Computed values

At the GGA-PBEsol level, a neutral In-on-Ti antisite (next to 2 Hf, 4 In and 6 Ti) in Hf2Ti4In3 (C2/m) (27-atom cell) shows a density of states within about 0.4 eV of the Fermi level of 0.907 states/eV per atom. According to r²SCAN, SnPb4Se4Te (Cm) (remark: doubtful) has an electron effective mass of 0.14 m_e. According to HSE, ZrLi2Na2O4 (C2/m) has a formation energy of -2.42 eV/atom. According to PBEsol+DMFT, NiPd2Ge4 (C2/m) has a largest lasting moment of a d shell in the paramagnet of 0.048 μB, a largest instantaneous moment of a d shell of 0.987 μB and a mass enhancement of the quasiparticles of 1.069. According to GGA-PBEsol, Sb_{i}^× in Sn4Sb3Te (Cmmm) (supercell size: 32 atoms) has a density of states within about 0.4 eV of the Fermi level of 0.444 states/eV per atom. At the r²SCAN level, Sc2NbB6 (P6/mmm) shows a volume of 9.6 Å³/atom. At the HSE level, Zn3CdSSe2Te (Pm) (remark: doubtful: it includes the strain energy of another functional's geometry) shows an energy of mixing from Cd4SSe2Te and Zn4SSe2Te in the Amm2 structure of 17.15 meV/atom. At the HSE level, a (001)-oriented Sn2Se3 surface (Pnma) (film thickness 7.1 Å) shows an ionization potential of 5.90 eV. At the HSE level, the (100) surface of RaAgPoF (P4/nmm) (9.4 Å film) shows an electron affinity of 2.65 eV. According to GGA-PBEsol, Co5Ta3 (Cmmm) has a volume of 12.7 Å³/atom. According to GGA-PBEsol, Ga3AlMg2O8 (R-3m) has a mean electronic relative permittivity of 3.532, a long-wavelength refractive index (mean over directions) of 1.879 and a birefringence (extraordinary less ordinary index) of -0.027. At the GGA-PBEsol level, a neutral Ti vacancy in TiTaNb2C3 (R3m) (28-atom cell) shows a density of states within about 0.4 eV of the Fermi level of 0.391 states/eV per atom. According to GGA-PBEsol, InZn2Hf3 (P4/mmm) has a density of states within about 0.4 eV of the Fermi level of 0.761 states/eV per atom, a shear modulus (Hill average) of 53.05 GPa, a Young's modulus (Hill average) of 138.0 GPa, an elastic constant C11 of 165.6 GPa, an elastic constant C12 of 92.26 GPa and an elastic constant C13 of 89.95 GPa. At the WC level, a (10-10)-oriented Al3Co2Ti3 surface (P-62m) (film thickness 17.4 Å) shows a work function of 3.66 eV. At the DD-r²SCANH level, K_{Cs} in CdLiCsTe2 (I-4m2) (sublattice concentration 1/9) shows a calculated widest gap near the Fermi level of 3.026 eV and a calculated gap between filled and empty levels of 3.026 eV. At the BEEF-vdW level, Pd_{Pt} in 1T-PtS2 (with 11.1% palladium) (remark: doubtful: it relaxed to a cell whose proportions differ from the given one's by over 8%) shows a calculated widest gap near the Fermi level of 1.098 eV and a calculated gap between filled and empty levels of 1.098 eV. As measured, undoped PtS2 (P-3m1) has a band gap of 0.95 eV (layer-type structure). At the PET-OMAD-S (machine-learned potential) level, the (11-20) surface of BaCuSi (P-6m2) (8.2 Å film) shows a surface energy of 0.77 J/m2. According to r²SCAN-L, the (001) surface of Mg3Pd3Ga2 (Cmcm) (19.6 Å film) (remark: doubtful: it includes the strain energy of another functional's geometry) has a surface energy of 0.95 J/m2. At the PET-OMat-S (machine-learned potential) level, Cd2Ba4As3P (Cm) shows a formation energy of -0.87 eV/atom. At the HSE level, a (110)-oriented WVNb2 surface (Fm-3m) (film thickness 6.7 Å) (remark: doubtful: it includes the strain energy of another functional's geometry) shows a surface energy of 2.73 J/m2. At the EAM (force field) level, PtPd4Ni4 (I4/mmm) (remark: without LO-TO splitting) shows a highest zone-center phonon of 223 cm-1. At the MACE-MPA-0+D3(BJ) (machine-learned potential) level, a freestanding sheet of Bi2S2Se (R-3m) (2 monolayers) shows a cleavage energy of 0.32 J/m2. At the LDA+U level, Co_{Mg} in ilmenite-type MgGeO3 (with 25% cobalt) shows a net spin moment of the cell of 3 μB and a largest spin moment on one atom of 2.530 μB. According to HSE, a (100)-oriented MoTa3 surface (C2/m) (film thickness 13.8 Å) has a work function of 4.83 eV.